Computed values

r²SCAN+rVV10 predicts that Cs13Nb2In6As10 (space group P-1) has a formation energy of -0.6 eV atom⁻¹. r²SCAN gives Mg2ZrCu (space group I4/mmm) a formation energy of -0.1 eV atom⁻¹. r²SCAN gives double perovskite Ca2MnReO6 a shear modulus G of 64 GPa and a modulus of elasticity of 164 GPa. r²SCAN+rVV10 predicts that the (100) facet of PbAc4Te3 (space group I4/mmm) has an E_vac − EF of 2.7 eV. r²SCAN predicts that Zr2ZnAl3 (space group Cmmm) has a weighted surface energy γ̄ (Wulff shape) of 1.709 J m⁻², a surface area fraction of the dominant form on the equilibrium crystal shape of 39 %, a flatness of the equilibrium crystal habit of 1.05, an elongation of the equilibrium crystal shape of 1.07, a sphericity of the Wulff shape of 0.94 and a formation energy of a 5-nanometer particle of -0.255 eV atom⁻¹. r²SCAN+U gives Ba3VO5 (space group I4/mcm) a theoretical smallest direct band-gap energy Eg,dir of 1.09 eV and a theoretical band gap including spin-orbit coupling of 1.04 eV. r²SCAN, against HSE06's band edges predicts that Ag in an interstitial position in magnesium dimolybdate (space group P21/c) has a donor ionization energy ΔED from the conduction band edge of 0.81 eV, an acceptor ionization energy of 4.89 eV and a depth of the deepest CTL from the closest band edge of 0.81 eV. r²SCAN predicts that the (111) facet of W3Al2GeSi3 (space group C2) has a surface formation energy of 2.2 J m⁻². r²SCAN gives the (103) surface of Ti3Re2Pt (space group P4/mmm) an E_vac − EF of 4.6 eV. r²SCAN gives the (331) facet of C15 ZrW2 an E_vac − EF of 3.7 eV. r²SCAN gives C in an interstitial position in V2SiO7 (space group Pa-3) a V(host + one C atom) − V(host) of 10.4 Å³ and a change in total magnetic moment of the cell on adding one C atom of 4 Bohr magnetons. r²SCAN gives HfTa3C2 (space group P-3m1) (rich: C) a surface energy of the easiest face's energetically favored termination at the upper limit of the C chemical potential of 2.28 J m⁻² and a work function of the most stable termination of the lowest-energy surface in the C-rich limit of 4.18 eV.